First-principles data

## α-cristobalite SiO2(101) with a single-silanol density of 4.9 nm⁻², band of the C-H stretch of CH bonded to two C and Ru (mixed with the antisymmetric C-H stretch of CH3 bonded to C; one mode per cell) at the reacting site after the step O-H* + Ru(EtCp)(dmpd) → O-Ru(dmpd)* + EtCpH (dmpd = 2,4-dimethylpentadienyl), 1.6 nm² per periodic cell
PBEsol results
remark: not checked against measurements; the product may have lower forms
out-of-plane IR intensity per cell: 1.5 km/mol